Computed values

compound  space group  theory  equilibrium crystal shape (ECS) elongation  Wulff shape flatness  Wulff area ratio A$_{hkl}$/A$_{total}$ for the dominant form [%]  weighted surface energy of the Wulff shape [J/m^2]  ΔE$_f$ (5 nm particle) [eV per atom]  sphericity of the equilibrium crystal shape
BaBe$_{13}$  No. 127  DFT-r2SCAN  1  1.72  32  1.27  0.266  0.90
Hf$_4$GaC$_2$  No. 63  DFT-r2SCAN  1.02  1.05  48  2.11  -0.556  0.90
rhombohedral lanthanum ferrite  -  r2SCAN+U  1  1.03  45  1.18  -2.727  0.94
tetragonal BaO2  I4/mmm  DFT-r2SCAN  1  1.43  58  0.43  -2.020  0.79